First-principles data

## atomic N adsorbed on Ru(0001), with a quarter layer of O in hcp hollows (2×2), surface concentration 0.99E14 cm-2
r2SCAN+rVV10 results
shortest N-Ru bond length between adsorbate and surface: 1.87 Å